Simulation summary

formula, space group, case, functional, formation energy [eV]
Ti4Pt3NiGe4, R3m, "neutral Ge vacancy (site 2 of 4), 36-atom cell, from the pure elements", DFT-r2SCAN, 4.15
Mg5In2Ga, C2/m, "neutral Mg vacancy (next to 4 Ga and 8 Mg), 32-atom cell, from the pure elements", PET-MAD-S 1.6 (machine-learned potential), 0.39